a-SiCN:H (39 at.% H, Si36N22C28H54), reaction Si-C + CH3OH → Si-OCH3 + H-C of one molecule with one Si-C bond, at one 1.89 Å bond picked for a low product, with the attacked Si bonded to 1 H, 1 N and 2 C, and the leaving C to 1 H and 3 Si at angles of 90°, 110° and 146° to the bond by r2SCAN on r2SCAN+rVV10 geometries (remark: not checked against measurements; the glass is a bond-switching model) -> ΔE(free molecule + empty glass → pre-reaction complex) -0.28 eV
Si(100)-(2×1) with two H per dimer, one on each dimer atom, reaction Si-H* + Mo(PhEt)2 → Si-Mo(PhEt)(PhEt·H)* (Mo(PhEt)2 = bis(ethylbenzene)molybdenum), 1.18 nm² cell, gas at 10 Pa by transition-state theory on rev-vdW-DF2//r2SCAN+rVV10 (remark: this method missed its lab check on sticking probabilities; a lower path may exist; a structure isn't fully relaxed; an electron probably moves on adsorption; crowded by its periodic images; the saddle may be that of another motion) -> log10(r_fwd / s⁻¹) per site at 250 °C, reverse reaction neglected -8.6